Simulation summary

- gaseous SiCl3(iPr-amd), name: trichloro(N,N'-diisopropylacetamidinato)silane: binary-encounter-Bethe (BEB) theory on Hartree-Fock orbitals with an ωB97M-V threshold (remark: not checked against measurements) electron energy at the peak of the ionization cross section 76 eV